DFT results

Formula & System & Theory & Remark & Result \\
\hline
Zn-doped wurtzite GaN with 18.8% cation substitution and compensating N vacancies on 6.25% of N sites & 0 GPa, Ga$_{39}$Zn$_{9}$N$_{45}$ quasirandom supercell, single configuration & PBEsol & not checked against measurements; the gap is narrow, which makes responses unsure & v$_{L}$ along c at constant D 7.24 km s⁻¹ \\
O diffusion along the coincidence interface of Mo(110) with Ta-terminated WC-type TaN(0001) & matched at 15:14 surface cells, rotated by 0.4°, TaN strained by 1.4% and -0.7% & RPBE & the same calculation in r2SCAN missed its lab check; an idealized interface; the saddle lies below the minimum in this method, so it's no true barrier & activation energy difference relative to bulk diffusion, along the easiest direction 1.64 eV; difference between grain-boundary and bulk activation energies plus segregation energy (lowest-barrier direction) -0.69 eV \\